MgCd5Te6 (space group P-4m2), P substituting for Te (site 1 of 3), 1 in 12 by DD-PBE0 → computed electronic gap between occupied and empty levels 0.000 eV